Computed values

crystal; space group; system; functional; remark; E_surf [J m-2]
(010) AlN4Sc2Y surface; C2/m; d_slab = 4.8 Å; DFT (PBE); -; 2.35
(100) CGeSi2 surface; Pmn2_1; d_slab = 5.0 Å; DFT (PBEsol); doubtful: it includes the strain energy of another functional's geometry; 1.17